Computed values

2H-aluminium nitride, nearest-neighbor Ge_Al–S_N pair, in its lowest form at each charge; HSE06 (remark: the pair may not be bound; not checked against measurements); transition level above valence band (+2/0) 3.87 eV; pressure coefficient of the transition level's height above the valence band (+2/0) 14 meV/GPa; pressure coefficient of the transition level's depth below the conduction band (+2/0) 30 meV/GPa
the aqueous cleavage of the Ga-N bond of GaF2(H2O)-NHGa(OH)2(H2O) (a cluster model of GaN) by H3PO4, 3 further explicit waters, etchant at 1 mol/L, a path on which the metal first binds the new group; ωB97M-V/C-PCM//B3LYP-D4 (remark: this method missed its lab check; includes the metal's uptake of water; the metal may hold too few waters; forms with a further bridge, which can be much lower, were left out); Gibbs energy of the reactant complex relative to the separated reactants (25 °C) -33.3 kJ/mol; Gibbs energy of the first transition state relative to the separated reactants (Ga-O forms, 25 °C) -16.2 kJ/mol; Gibbs energy of the intermediate relative to the separated reactants (with the bond whole and a new group other than water on the metal, 25 °C) -56.5 kJ/mol; Gibbs energy of the second transition state relative to the separated reactants (Ga-N breaks and 2 H transfers, 25 °C) 26.4 kJ/mol; Gibbs energy of the product complex relative to the separated reactants (25 °C) -82.9 kJ/mol
O vacancy near the interface of HfO2/SiO2 on Si(001) (model 2), 0.5 Å into the Si from interface 1, the upper (001) face of Si against SiO2, total charge 0, reaction: Si-Si + H2O → Si-OH + H-Si; r2SCAN + transition-state theory with a kT/h prefactor (remark: one path at one site in one model; not checked against measurements); log10 of the zero-point-corrected forward rate per second (at 125 °C) -3.9; log10 of the zero-point-corrected forward rate per second (at 400 °C) 3.2; log10 of the zero-point-corrected reverse rate per second (at 125 °C) -8.6; log10 of the zero-point-corrected reverse rate per second (at 400 °C) 0.4
bare W(110), reaction Cu(acac)2 → Cu(acac)* + acac* (dissociative adsorption), 1.13 nm² cell; RPBE//r2SCAN+rVV10 (remark: r2SCAN+rVV10 missed its lab check on barriers; a higher saddle may lie on the way; a lower path may exist; crowded by its periodic images; other bonds change too; the saddle covers only a later part of the step; the saddle covers only part of the step); reverse barrier 1.33 eV
a-Ga-Zn-O (cation ratio Ga:Zn = 1:1), Zn atom (bonded to 4 O; 3.74 Å from the defect) at an O vacancy holding one H (charge +1; as H on metal; the missing O was bonded to 2 Ga and 1 Zn; nearest metals Ga at 1.8 Å, Ga at 2.7 Å, Zn at 3.0 Å, Zn at 3.5 Å and Ga at 3.6 Å); r²SCAN (remark: such values missed their lab check; a learned potential made the glass; the sign means little, as η is near 1); quadrupole coupling C_Q of ⁶⁷Zn -18.7 MHz; field-gradient asymmetry η 0.94
substitutional Ga on the W site in amorphous W64B20N16, mean over sites; r²SCAN (remark: not checked against measurements; a learned potential made the glass; only 2 sites gave a value; sites were chosen for an easy hop of the host's atom); binding energy to a neighbouring W vacancy (positive if they attract) 0.32 eV; barrier to hop into a neighbouring W vacancy 0.22 eV; activation energy of the vacancy hop relative to W's own (barrier difference less binding) -0.99 eV
Q³ α-cristobalite SiO2(101) surface (4.9 SiOH nm⁻²), band of the O-H stretch of weakly hydrogen-bonded OH bonded to Si (the higher in wavenumber of 2 such; 4 modes per cell) at the reacting site after the step O-MoOCl3* + H2O → O-MoOCl2(OH)* + HCl (earlier: MoOCl4 binds at O-H and loses Cl as HCl), 1.6 nm² cell; rev-vdW-DF2 (remark: the product may have lower forms); mean length of the stretching bonds 0.978 Å
amorphous multicomponent oxide with In, Ga and Zn cations in a mole ratio of 2:3:1, O atom (bonded to 1 In and 2 Ga; 2.81 Å from the defect) at an O vacancy holding one H (charge +1; as H on metal; the missing O was bonded to 1 In, 2 Ga and 1 Zn; nearest metals Ga at 2.0 Å, Zn at 2.1 Å, In at 2.3 Å, Ga at 2.4 Å and Ga at 3.4 Å); r²SCAN (remark: such values missed their lab check; a learned potential made the glass; includes a lasting rearrangement of the glass); quadrupole coupling C_Q of ¹⁷O 5.71 MHz; field-gradient asymmetry η 0.44